Computed values

Calculations on NbAu2Zn (Fm-3m) with PBEsol yield a volume of 16.5 Å³ per atom. With r²SCAN+D3(BJ), we obtain for Nb2SSeTe2 (P3m1) (P3m1 order with 31% unlike pairs) a volume of 24.0 Å³ per atom.